Calculated properties

wurtzite gallium nitride (P6$_{3}$mc), defect pair of gallium-site manganese and gallium-site indium, charge -1, spin 5/2, about Cs symmetry, nucleus: Ga with 4 N at 1.90 to 1.96 Å, 3.18 Å from the atom with the most spin, mean of 2 alike
functional: DD-PBE0 on HSE06 geometries
remark: the isotropic part lacks core polarization
⁶⁹Ga isotropic hyperfine coupling: 8.96 MHz
b(⁶⁹Ga) (axial hf term, A∥ = a + 2b): 0.54 MHz

beta-Ga2O3 (C2/m), Al on Ga's site next to Zn on Ga's site, charge 0, spin 1/2, on the Ga site with 4 O at a mean 1.84 Å and the Ga site with 6 O at a mean 2.00 Å, about C1 symmetry, nucleus: Ga with 4 O at 1.81 to 1.91 Å, 1.91 Å from the atom with the most spin
functional: r2SCAN on HSE06 geometries
remark: the isotropic part lacks core polarization; in a test radical the isotropic part was over 25% off the all-electron value
⁶⁹Ga isotropic hyperfine coupling: -65.0 MHz
b(⁶⁹Ga) (axial hf term, A∥ = a + 2b): -1.34 MHz

zinc-blende gallium phosphide (F$\bar{4}$3m), defect pair of a gallium vacancy and phosphorus-site tellurium, charge +1, spin 3/2, about C3v symmetry, nucleus: Ga with 4 P at 2.35 to 2.36 Å, 2.35 Å from the atom with the most spin, mean of 6 alike
functional: DD-PBE0 on HSE06 geometries
remark: the ground state is unsure; the isotropic part lacks core polarization
⁶⁹Ga isotropic hyperfine coupling: -18.4 MHz
b(⁶⁹Ga) (axial hf term, A∥ = a + 2b): 1.08 MHz